* low-cristobalite SiO2(101) (single-silanol coverage: 4.9 nm⁻²), band of the antisymmetric C-H stretch of CH3 bonded to N (the higher in wavenumber of 2 such; 6 modes per cell) at the reacting site after the step La-O-H* + Hf(NMe2)4 → La-O-Hf(NMe2)3* + HNMe2 (earlier: LaCp3 binds at O-H and loses Cp as CpH, then H2O replaces the grafted group's Cp with OH, releasing CpH (twice)), 1.6 nm² surface cell: r2SCAN+rVV10 (remark: other bonds also changed, which the equation doesn't show; the product may have lower forms) mean length of the bonds involved in the stretch 1.096 Å, bond-projected interatomic force constant in Cartesian coordinates 28.9 eV/Å²